Calculated properties

- Cu3ZnV4O14 (P1), temperature: 100: Boltzmann equation in r2SCAN+U mean relative phonon linewidth at 100 K (BTE, r2SCAN+U) 1.46 %, coherence fraction κC/κL at 100 K (r2SCAN+U, BTE) 4.70 %
- ScV2O6 (Cm), temperature: 100: Boltzmann equation in r2SCAN+U mean relative phonon linewidth at 100 K (BTE, r2SCAN+U) 1.24 %, coherence fraction κC/κL at 100 K (r2SCAN+U, BTE) 1.12 %